First-principles data

* RhCdF6 (R-3, No. 148): r2SCAN shifted to the HSE06 gap calculated onset above band gap 0.03 eV, onset of direct absorption at 10 per μm 2.37 eV, direct absorption at 589 nm 0.00 per μm, efficiency of an ideal solar cell 0.5 μm thick by direct absorption 9.7 %
* AgSnS2O8 (R-3, No. 148): r2SCAN shifted to the HSE06 gap calculated onset above band gap 0.25 eV, onset of direct absorption at 10 per μm 1.38 eV, direct absorption at 589 nm 0.00 per μm, efficiency of an ideal solar cell 0.5 μm thick by direct absorption 4.1 %